{"formula": "Ga5Al3N3SbAs4", "sg": "P3m1", "xc": "PBE+D2", "remark": "doubtful: it includes the strain energy of another functional's geometry", "ΔH_mix relative to Ga5Al3N3As5 (P3m1) and Ga5Al3N3Sb5 (P3m1) [meV/atom]": 14.58}